{"compound": "ordered Cd0.5Zn0.5O", "space_group": "R3m", "system": "Se-for-O substitution (Se_O) (next to 3 Cd and 1 Zn), 1 in 16", "method": "SG4", "computed electronic gap between occupied and empty levels [eV]": 0.000}